Simulation summary

compound & space group & case & method & remark & result \\
\hline
diamond (carbon) & - & technetium at a substitutional site, in the q = -1 charge state & r2SCAN meta-GGA & such values missed their lab check; one k-point can split like atoms by about 0.3 eV & initial-state contribution to the C 1s XPS binding-energy shift from the pristine crystal, averaged over 4 atoms 1.8 Å from the defect centre -2.57 eV; initial-state contribution to the C 1s XPS binding-energy shift from the pristine crystal, averaged over 12 atoms 2.6 Å from the defect centre -0.92 eV \\
4H-SiC & P63mc & B on C's site next to S on C's site, 4H polytype, charge -1, on the C site with 4 Si at 1.88 to 1.90 Å and the C site with 4 Si at 1.89 Å & r2SCAN meta-GGA & such values missed their lab check & initial-state C 1s core-level shift ΔE$_B$ with respect to the perfect crystal for the atom at 3.4 Å from the defect centre -0.36 eV; initial-state C 1s core-level shift ΔE$_B$ with respect to the perfect crystal for the atom at 3.9 Å from the defect centre -0.04 eV; initial-state contribution to the C 1s XPS binding-energy shift from the pristine crystal, averaged over 3 atoms 4.1 Å from the defect centre -0.38 eV; initial-state C 1s core-level shift ΔE$_B$ with respect to the perfect crystal for the atom at 4.5 Å from the defect centre -0.39 eV; initial-state C 1s core-level shift ΔE$_B$ with respect to the perfect crystal for the atom at 4.7 Å from the defect centre -0.35 eV; initial-state C 1s core-level shift ΔE$_B$ with respect to the perfect crystal for the atom at 5.6 Å from the defect centre -0.45 eV \\